Computed values

MgPd5Sn (space group P4/mmm, tetragonal) / TASK / density of states N(E) averaged over approximately EF ± 0.2 eV 0.477 states/eV per atom
Se4TiW (space group P2/m, monoclinic) / SG4 / density of states N(E) averaged over approximately EF ± 0.2 eV 0.575 states/eV per atom